Calculated properties

reaction 3 Al(N(CH3)2)3(g) + 2 NiCp(NO)(g) + 9/2 H2(g) → Ni2Al3(s) + 2 CpH(g) + 3 HN(CH3)2(g) + 6 CH3NCH2(g) + 2 NH3(g) + 2 H2O(g) / ωB97M(2) with measured sublimation enthalpies and rev-vdW-DF2's formation energy of the solid (remark: the same calculation in ωB97M-V missed its lab check) / ΔrH(298 K): 0.98 eV
diamond-cubic Ge, substitutional O impurity (OGe), q = -2, O displaced from the lattice site on relaxation, similar to a vacancy–interstitial complex / r2SCAN + T-matrix (remark: not checked against measurements; rough, as its electronic state depends on the k-points; rough, as an atom is too loosely held to be harmonic; sensitive to a small gap between the defect's levels) / lowest phonon scattering resonance frequency (sharp or broad) from phase-shift analysis: 1.1 THz
MoO2Br2* + SiI3* -> MoO2Br* + SiBrI3* on Si-terminated Mo5Si3 (110) / harmonic transition-state theory on rev-vdW-DF2 (remark: this method missed its lab check on barriers; close to its periodic image, so may depend on the cell's size; the barrier may be far too high, as the top wasn't joined to the reactant; no saddle, as the path falls straight to the products) / log10 k_fwd (s⁻¹ per site, unit coverages) at 200 °C: 7.1 / log10 k_fwd (s⁻¹ per site, unit coverages) at 300 °C: 8.2 / log10 k_fwd (s⁻¹ per site, unit coverages) at 400 °C: 9.0 / log10 of the reverse reaction rate per site in s⁻¹ at unit coverages and 300 °C: 5.1
F-for-O substitution in amorphous In-Zn oxide with 1 In to every 2 Zn, in place of an O atom that was bonded to two Zn (1.95, 2.03 Å) and two In (2.12, 2.51 Å) / r2SCAN (remark: a learned potential made the glass; not checked against measurements; one site in one model) / Fermi level, counted upwards from the conduction band minimum, at which the ion takes two electrons and parts into a neutral O vacancy and a distant ion (charge +1): 0.83 eV
surface-hydroxylated anatase TiO2(001) (4.7 OH_t/nm²), surface O atom (bonded to 2 Ti, and to Mo of the adsorbate; 0.9 Å below the adsorbate-free surface's top heavy atom) beside intact adsorbed MoO2Cl2, at a coverage of 0.78/nm² / PBEsol ΔSCF on r2SCAN+rVV10 geometries (remark: its lab check passed, but had no case like this; the real surface's full reconstruction is left out) / O 1s BE (vs. E_vac of the adsorbate-free surface, one-point calibration to experiment): 536.50 eV / O 1s chemical shift referenced to the substrate's own O 1s line: 0.81 eV
step MoF6* + SiI3* → MoF5* + SiFI3* on the Si-terminated (10-11) facet of hexagonal MoSi2 / harmonic transition-state theory on RPBE//rev-vdW-DF2 (remark: the surface itself rearranges; an adsorbate has partly split; a much lower path may exist; only an estimate, as no saddle converged; further bonds break past the saddle) / log10 k_fwd (s⁻¹ per site, unit coverages) at 200 °C: -3.7 / log10 k_fwd (s⁻¹ per site, unit coverages) at 300 °C: -1.0 / log10 k_fwd (s⁻¹ per site, unit coverages) at 400 °C: 0.9
an O vacancy near the interface of amorphous HfO2 on monolayer WS2, 2.2 Å into the amorphous HfO2 from interface 2, at a site bonded to 3 Hf / HSE06+D3(BJ) (remark: one site in one model; shallow levels aren't counted; a lower structure may be missing) / charge state of lowest formation energy for EF from Ev to Ec of monolayer WS2: 2 e
gas-phase protolysis MoH2Cp2 + (CH3)3CNH2 → MoH((CH3)3CNH)Cp2 + H2 / ωB97M-V//ωB97X-D3(BJ) (remark: this method missed its lab check on transition metals' reaction enthalpies) / enthalpy of reaction at 298 K: 71.5 kJ/mol / Gibbs free energy change for the reaction at 100 °C and 1 bar: 93.4 kJ/mol / Gibbs free energy change for the reaction at 200 °C and 1 bar: 99.4 kJ/mol / Gibbs free energy change for the reaction at 300 °C and 1 bar: 105.0 kJ/mol / Gibbs free energy change for the reaction at 400 °C and 1 bar: 110.4 kJ/mol
gas-phase abstraction Ti(CH3CH(CH3)O)4 + H → Ti(CH3CH(CH2)O)(CH3CH(CH3)O)3 + H2 / transition-state theory with Eckart tunneling on ωB97M-V//ωB97X-D3(BJ) (remark: not checked against measurements) / log10 of the bimolecular rate constant in cm³/(molecule·s) at 100 °C (high-pressure limit): -16.4 / log10 of the bimolecular rate constant in cm³/(molecule·s) at 200 °C (high-pressure limit): -15.2 / log10 of the bimolecular rate constant in cm³/(molecule·s) at 300 °C (high-pressure limit): -14.4 / log10 of the bimolecular rate constant in cm³/(molecule·s) at 400 °C (high-pressure limit): -13.8
m-ZrO2, C–Sc complex (CO–ScZr), charge 0, spin 1/2, on the O site with 3 Zr at a mean 2.09 Å, about C1 symmetry, nucleus: O with 4 Zr at 2.12 to 2.30 Å, 2.64 Å from the atom with the most spin / r2SCAN on HSE06 geometries (remark: this charge is never the stable one) / ¹⁷O quadrupolar coupling constant CQ: -0.76 MHz / net spin within the atom's Voronoi cell: 0.037 electrons
bare Si0.5Ge0.5(100), with buckled dimers (p(2×2)), O atom (bonded to 2 Si and Ge of the surface) of reacted O2 (split into O (on Si) and O (on Ge and Si)), coverage 0.82 per nm² / PBEsol ΔSCF on r2SCAN+rVV10 geometries (remark: not checked against measurements; one random arrangement of the alloy; other products may be lower) / O 1s binding energy shift relative to O bonded to 2 H in gas-phase H2O: -3.32 eV
gaseous HfCl3, name: hafnium trichloride / binary-encounter-Bethe (BEB) theory on G0W0 levels//ωB97X-D3(BJ) (remark: not checked against measurements) / total electron ionization cross section at 10 eV: 0.251 Å² / total electron ionization cross section at 12 eV: 0.488 Å² / total electron ionization cross section at 15 eV: 2.43 Å² / total electron ionization cross section at 20 eV: 6.16 Å² / total electron ionization cross section at 30 eV: 10.7 Å² / total electron ionization cross section at 50 eV: 14.0 Å²
am-HfO2 with a surface OH concentration of 6.7 per nm², C atom (bonded to 3 H and C; one of 2 alike) of intact adsorbed HNEt2, at a coverage of 0.84/nm² / HSE06 ΔSCF on r2SCAN+rVV10 geometries (remark: its lab check passed, but had no case like this; one small patch, and a learned potential made the glass) / C 1s BE (vs. E_vac of the adsorbate-free surface, one-point calibration to experiment): 289.69 eV
rutile GeO2 (P42/mnm) doped with Hf on 6.25% of the Ge sites (2.2×10²¹ cm⁻³), neutral dopants on a regular lattice, r2SCAN cell of the dopant-free crystal, SOC off / HSE06 on r2SCAN geometries (remark: not checked against measurements) / VBM energy of the doped crystal relative to the pristine VBM, after alignment at the host cores: -0.010 eV / remaining spectral weight at the top of the valence band: 99 % / fraction of the valence band edge state on hafnium: 0.1 % / ΔEC on doping (host-core aligned): 0.303 eV / spectral weight PKm(k) of the conduction band edge state: 91 % / Hf contribution to the conduction band minimum: 0.8 %
clean (10-10) surface of AlN, reaction H2O(g) → OH* + H* (dissociative adsorption; OH goes to the Al atom and H to the N atom) at two top atoms that face each other across a trough (bare Al and bare N), 1.23 nm² simulation cell / RPBE//r2SCAN+rVV10 (remark: not checked against measurements) / reaction energy with the separated reactants as the zero of energy, to the product: -2.28 eV
one N2 molecule on free-standing graphene with a six-atom hole (one ring) / r2SCAN+rVV10 (remark: r2SCAN+rVV10 missed its lab check on the few such cases measured; a lower path may be missing; the gas bonds to the opening on its way, and may stay there; the molecule can also react with the sheet) / ΔE (free gas → permeation TS): 0.38 eV / permeation barrier from the physisorbed state: 0.50 eV
a single Co adatom on Si(100)-(2×1), with one Cl on each dimer atom / r2SCAN+rVV10 (remark: this method missed its lab check on barriers; it lies within the top layers, so is no ordinary adatom; the saddle lies beneath the surface; functionals disagree on its spin) / hopping diffusion barrier E_hop along the lowest-barrier direction: 0.827 eV
amorphous indium zinc oxide with an atomic In:Zn ratio of 2:1, O atom (bonded to 4 In; 2.98 Å from the defect) at interstitial H (charge +1; as a hydroxyl; nearest metals In at 2.6 Å, In at 2.7 Å, In at 2.8 Å, In at 2.9 Å and In at 3.0 Å) / LAK on r2SCAN geometries (remark: such values missed their lab check; a learned potential made the glass) / ¹⁷O NMR quadrupolar coupling parameter C_Q: -1.21 MHz
defective SrZrO3 in the perovskite structure with 1 O vacancy and 1 Zr-site Sr per 8 f.u., lowest-energy config. found, stress σ = 0, s.g. P1 / PBEsol (remark: not checked against measurements) / lowest zone-center optical phonon frequency of the 39-atom cell without LO-TO splitting: 48 cm^-1 / highest zone-centre optical phonon frequency in the 39-atom cell without LO-TO splitting: 766 cm^-1
α-cristobalite SiO2(101) with 4.9 single silanols per nm², reaction O-Ni(iPr-amd)* + H2S → O-Ni(SH)* + HiPr-amd (co-reactant's ligand exchange; following O-H* + Ni(iPr-amd)2 → O-Ni(iPr-amd)* + HiPr-amd; the grafted Ni is bonded to one O and one OH of the surface; iPr-amd = N,N'-diisopropylacetamidinato), 1.63 nm² cell / transition-state theory on rev-vdW-DF2//r2SCAN+rVV10 (remark: r2SCAN+rVV10 missed its lab check on barriers; a lower path may exist; a spin crossing wasn't calculated; the products lie above the transition state; the reference surface isn't in its lowest form; the reference surface relaxed to a lower form) / log rate (base 10, s⁻¹ per free site) with the gas at 1 Torr as the initial state, at 100 °C: -1.2 / log rate (base 10, s⁻¹ per free site) with the gas at 1 Torr as the initial state, at 200 °C: -0.7 / log rate (base 10, s⁻¹ per free site) with the gas at 1 Torr as the initial state, at 300 °C: -0.3 / log rate (base 10, s⁻¹ per free site) with the gas at 1 Torr as the initial state, at 400 °C: -0.1 / log10 of the surface reaction rate constant in s⁻¹, starting from the adsorbed state, at 100 °C: 1.4 / log10 of the surface reaction rate constant in s⁻¹, starting from the adsorbed state, at 200 °C: 3.7
the reaction Zr(CH3CH(CH2)CH3)Br3* → ZrBr3* + CH3CH(CH2)CH3* on Al-terminated D023-ZrAl3(110) / optB88-vdW//rev-vdW-DF2 (remark: the same calculation in rev-vdW-DF2 missed its lab check) / activation energy (Ea) relative to the adsorbed reactant state: 0.50 eV
parallel heterobilayer of CdCl2 on HfSe2 with AbC AbC stacking, site order bottom to top, uppercase = anion, coherently strained layers / HSE06 on r2SCAN+rVV10 geometries (remark: not checked against measurements) / valence band edge Ev at the zone centre relative to the vacuum above the top surface: -6.105 eV / fraction of the VBM state localized on layer 1 from the bottom: 100 % / fraction of the VBM state localized on layer 2 from the bottom: 0.00 % / E_CBM at M w.r.t. the vacuum above the top surface: -4.744 eV / fraction of the CBM state localized on layer 1 from the bottom: 100 % / fraction of the CBM state localized on layer 2 from the bottom: 0.00 %
bare (111) facet of bixbyite-structured Y2O3, reaction YCl3(PEt3)* + 3 H* (on O) → Y vacancy holding 3 H + YCl3(PEt3)(g) at a top Y atom (originally bonded to 5 O), in-plane supercell area: 1.94 nm2 / ωB97M-V//r2SCAN+rVV10 (remark: not checked against measurements; a state may be metastable) / E_des of the etch product: 7.19 eV
Ga dangling bond (backed by three As) after H addition, near the Al2O3/In0.5Ga0.5As(110) interface, d = 1.1 Å into In0.5Ga0.5As, measured from interface 1 (Al2O3 on the upper (110) face of In0.5Ga0.5As) / HISS (remark: one site in one model; a lower structure may be missing; not checked against measurements) / energy change upon passivation, with atoms supplied by or released as H2 molecules and the Fermi energy at the center of the In0.5Ga0.5As bandgap (negative when exothermic): -0.03 eV
bimolecular gas-phase exchange Ga(C2H5)(CH3)2 + Zn(C2H5)2 → Ga(C2H5)2(CH3) + Zn(C2H5)(CH3) / CCSD(T)//ωB97X-D3(BJ) (remark: not checked against measurements) / enthalpy of reaction at 298 K: -5.3 kJ/mol
alpha-Al2O3 [R-3c, rhombohedral], Mg–N complex (MgAl–NO), charge +3, spin 1/2, about C1 symmetry, nucleus: Al with 6 O at 1.84 to 1.97 Å, 2.73 Å from the atom with the most spin / r2SCAN on HSE06 geometries / quadrupole coupling constant CQ(²⁷Al): 3.12 MHz / net spin within the atom's Voronoi cell: 0.008 electrons
Al(CH3)3* on Al3Ta(110) (Al-terminated) with 8.6 Cl per nm² pre-adsorbed, periodic surface cell of 1.4 square nanometres / r2SCAN+rVV10//rev-vdW-DF2 (remark: the same calculation in rev-vdW-DF2 missed its lab check on clean surfaces; the surface itself rearranges; the layer rearranges into a lower form than its reference; the layer has a lower arrangement that the search missed; may include a further rebuilding of the surface) / energy of adsorption (negative = exothermic): -0.57 eV
gaseous IrH2Cl, name: chlorodihydridoiridium / G0W0@ωB97X-D3(BJ)//ωB97X-D3(BJ) (remark: not checked against measurements) / EB of occupied level 7 (numbered from the HOMO, degenerate levels grouped): 24.5 eV
normal near-interface Hf-O bond in the o-Hf0.5Zr0.5O2(100) on a-SiO2 system, 0.2 Å into the orthorhombic Hf0.5Zr0.5O2 from interface 1, total charge 0, reaction: among the atoms of Hf-O + HF, a step that breaks Zr-O, Hf-O, Hf-O, Hf-O, Si-O and F-H and forms Zr-O, Hf-O, Hf-O, Si-F and O-H / HSE06 (remark: one path at one site in one model; an end point may not be fully relaxed; the path dips below its end; not checked against measurements) / ΔE_rxn: -0.03 eV
[VO(SO4)(H2O)4](aq), distorted octahedral, doublet, ligand bound by 1 sulfuryl O; ligand, in any protonation state: sulfate / B3LYP-D4/C-PCM with no outer waters / max. harmonic vib. freq.: 3803 cm^-1
the gas-phase oxygen transfer Rh(MeCp) + N2O → RhO(MeCp) + N2 / PW6B95-D3(BJ)//ωB97X-D3(BJ) (remark: the same calculation in ωB97M-V missed its lab check on transition metals' reaction enthalpies) / enthalpy of reaction at 298 K: -251.2 kJ/mol
Co [Fm-3m, cubic], P at an interstitial site (P_i), spin-polarized (FM), other low-energy site, CN(P–Co) = 6, host Co shifted off ideal sites, 1.32 Å to the nearest ideal Co site / RPBE / smallest ħω of the three localized P modes in a rigid host lattice: 48 meV / P vibrational energy ħω (middle of three modes, frozen host lattice): 48 meV / highest vibrational mode energy ħω of P (host atoms fixed): 51 meV